Within GGA-PBEsol, orthorhombic PbSi5 in Fmm2 (under 0.5 GPa pressure) is found to have a density of states within about 0.4 eV of the Fermi level of 0.136 states/eV per atom. trigonal TiV3Si2C6 in P3m1 was studied in MACE-MPA-0 (machine-learned potential), where its shear modulus (Hill average) equals 64.50 GPa, its Young's modulus (Hill average) equals 171.1 GPa, its elastic constant C11 equals 288.9 GPa, its elastic constant C12 equals 130.8 GPa, its elastic constant C13 equals 114.9 GPa and its elastic constant C33 equals 204.0 GPa.